DFT results

- MnPuCl₅ [C2/c]: r2SCAN+U+rVV10 hole mass (along [101]) 9.5 m_e